PBEsol gives TaNi6GeSi (space group P-6) (in the unit cell of Pt6TaGeSi) a mean nearest-neighbour distance of 2.506 Å and a mean distance between the Ni site and its first-shell neighbors of 2.777 Å.

r²SCAN gives TaNbC2 (space group Pmmn) (on the lattice of TaNbN2) a mean nearest-neighbour distance of 2.172 Å and a mean distance between the carbon site and the 6 closest atoms of 2.206 Å.

PBE gives SnGe (space group Pmma) (+0.75% shear strain between [100] and [010]) a mean nearest-neighbour distance of 2.636 Å, a minimum first-shell distance around Sn of 2.692 Å and a distance from Sn to its farthest first-shell neighbor of 2.825 Å.

PBE predicts that ZnIn2O4 (space group R3m) (in the unit cell of Sc2ZnO4) has a mean nearest-neighbour distance of 2.034 Å and a mean distance between the In site and its first-shell neighbors of 2.141 Å.

PBEsol gives NiPdGeSi (space group Pmn2_1) (biaxially strained by +1.6% in the (001) plane, cell otherwise fixed) a mean nearest-neighbour distance of 2.382 Å, a minimum first-shell distance around Ge of 2.423 Å and a distance from Ge to its farthest first-shell neighbor of 2.853 Å.

PBE predicts that WTiO5 (space group Amm2) (under uniaxial strain of +4.5% in the [001] direction, other dimensions fixed) has a mean nearest-neighbour distance of 1.893 Å, a minimum first-shell distance around O of 1.803 Å and a distance from O to its farthest first-shell neighbor of 2.122 Å.

PBEsol predicts that ordered Sn0.5Ge0.25Si0.25O2 (space group Cmmm) (under uniaxial strain of -3% in the [010] direction, other dimensions fixed) has a mean nearest-neighbour distance of 1.852 Å, a minimum first-shell distance around Si of 1.780 Å and a distance from Si to its farthest first-shell neighbor of 1.828 Å.

PBEsol gives Sn2K2O3 (space group I2_13) (biaxially strained by +1.6% in the (111) plane, cell otherwise fixed) a mean nearest-neighbour distance of 2.295 Å, a minimum first-shell distance around K of 2.852 Å and a distance from K to its farthest first-shell neighbor of 3.002 Å.

PBEsol gives Sn2MgO3 (space group P3m1) (in the unit cell of MgZn2O3) a mean nearest-neighbour distance of 1.964 Å and a mean distance between the tin site and the 4 closest atoms of 2.114 Å.

PBEsol predicts that ordered Hf0.5Zr0.5O2 (space group P-4m2) (+2.4% [001]/[110] shear strain) has a mean nearest-neighbour distance of 2.064 Å, a minimum first-shell distance around Hf of 2.058 Å and a distance from Hf to its farthest first-shell neighbor of 2.065 Å.

PBE predicts that Nb3Si (space group I-4) (biaxially strained by -2.25% in the (001) plane, cell otherwise fixed) has a mean nearest-neighbour distance of 2.564 Å, a minimum first-shell distance around Si of 2.577 Å and a distance from Si to its farthest first-shell neighbor of 3.131 Å.

PBE gives GeGa2Te4 (space group I-4m2) (on the lattice of GeSc2Te4) a mean nearest-neighbour distance of 2.857 Å and a mean distance between the gallium site and the 6 closest atoms of 2.918 Å.

PBEsol predicts that HfSi5N8 (space group R-3m) (in the unit cell of GeSi5N8) has a mean nearest-neighbour distance of 1.799 Å and a mean distance between the hafnium site and the 6 closest atoms of 2.038 Å.

PBE predicts that HfZrN2 (space group C2/m) (+3% uniaxial strain along [001], other dimensions held) has a mean nearest-neighbour distance of 2.287 Å, a minimum first-shell distance around N of 2.277 Å and a distance from N to its farthest first-shell neighbor of 2.366 Å.

PBEsol predicts that monoclinic NiP2 (space group C2/c) (+1.6% biaxial strain in the (100) plane, other dimensions held) has a mean nearest-neighbour distance of 2.212 Å, a minimum first-shell distance around P of 2.212 Å and a distance from P to its farthest first-shell neighbor of 2.254 Å.

PBEsol gives Al2Nb2CN3 (space group Cmmm) (in the unit cell of Nb2V2CN3) a mean nearest-neighbour distance of 2.110 Å and a mean distance between the aluminum site and the 6 closest atoms of 2.135 Å.